We ran GW (G0W0 from r2SCAN) on orthorhombic Cd2ZnSeSTe (space group Imm2) and found that its theoretical band gap is 1.52 eV.
When orthorhombic Pb4GeSn3 (space group Amm2) is calculated with r2SCAN meta-GGA, the formation energy per atom is 0.14 eV/atom.